First-principles data

Cs2MgI2Cl2 [I4/mmm] was studied in r2SCAN, where its formation energy equals -1.92 eV atom⁻¹.
WMo2C2O2 [R-3m] was studied in r2SCAN, where its formation energy equals -0.96 eV atom⁻¹.
LaAlGeTe [P-3m1] was studied in r2SCAN+rVV10, where its formation energy equals -0.86 eV atom⁻¹.
Within r2SCAN, Sr6CrTi5IrV11O48 [P1] is found to have a formation energy of -2.84 eV atom⁻¹.
Gd2Th2UO10 [R-3m] was studied in r2SCAN, where its formation energy equals -3.87 eV atom⁻¹.
Zr4Co7Ga [R-3m] was studied in r2SCAN, where its formation energy equals -0.27 eV atom⁻¹.
Ca2Bi2Mg2O9 [P-3c1] was studied in PBEsol, where its formation energy equals -2.01 eV atom⁻¹.
OsAl2 [P6222] was studied in r2SCAN, where its formation energy equals -0.61 eV atom⁻¹.
Within r2SCAN, Ir7PtB8Br [Pmmn] is found to have a formation energy of -0.23 eV atom⁻¹.
Co3NiGa2 [P4/mmm] was studied in r2SCAN, where its formation energy equals -0.16 eV atom⁻¹.
Within r2SCAN, SmMgSn [I4/mmm] is found to have a formation energy of -0.70 eV atom⁻¹.
CdF2·2H2O [C2221] was studied in r2SCAN+rVV10, where its formation energy equals -1.53 eV atom⁻¹.